First-principles data

## MnNi6As (space group P4/mmm)
r2SCAN results
average partial charge on manganese by Bader partitioning: 0.69 e
average partial charge on nickel by Bader partitioning: -0.08 e
average partial charge on arsenic by Bader partitioning: -0.20 e